Q: What does HSE06-D3(BJ)//r2SCAN+rVV10 give for the reaction H2 → H* + H* (dissociative adsorption) on bare InAs(110) surface (1.57 nm² surface cell) (remark: not checked against measurements)?
A: The precursor-state adsorption energy before reaction (negative = bound) is -0.11 eV, the overall reaction energy, from the separated reactants to the product is 0.37 eV and the reaction energy at the most stable site found, from separated reactants to product is 0.01 eV.